When CdZn3SiO6 in R3m is calculated with r²SCAN, the electron effective mass m* is 0.21 m₀.